Calculated properties

IrSrBa2O6 (space group Fm-3m, No. 225) / DFT-PBEsol (remark: not the ground state) / E_form: -2.13 eV per atom
La2O3 (space group P6/mmm, No. 191), initial structure: P321 / MACE-MPA-0 (machine-learned potential) / E_form: -3.36 eV per atom; vs measured: La2O3 (hexagonal, P-3m1): formation enthalpy -428.7 kcal/mol, or -3.718 eV/atom (298.15 K)
Cs2PbSe3 (space group C2/m) / MACE-MPA-0+D3(BJ) (machine-learned potential) / E_form: -0.80 eV per atom
Sn4Mn4Ho3 (space group Immm, No. 71) / DFT-PBE / E_form: -0.18 eV per atom
SbB3N4 (space group Pmm2, No. 25) / DFT (LDA) (remark: doubtful: it includes the strain energy of another functional's geometry) / E_form: -0.31 eV per atom
HfZrBa2O6 (space group P4/mmm, No. 123) / DFT-PBE / E_form: -3.34 eV per atom
Sn3Au (space group Pm-3m, No. 221) / DFT-r2SCAN / E_form: 0.19 eV per atom
Zn4S3Se (space group P3m1, No. 156) / DFT-PBE / E_form: -0.79 eV per atom
Mn4ZnCdO8 (space group F222, No. 22) / DFT-PBEsol / E_form: -1.59 eV per atom
L12 Ag3Au / PET-OMAD-S (machine-learned potential) / E_form: -0.04 eV per atom
K2BrCl (space group P4/mmm, No. 123) / DFT-PBE / E_form: -1.90 eV per atom
PtPdGe2 (space group Pmc21) / PET-OMAD-S (machine-learned potential) / E_form: -0.52 eV per atom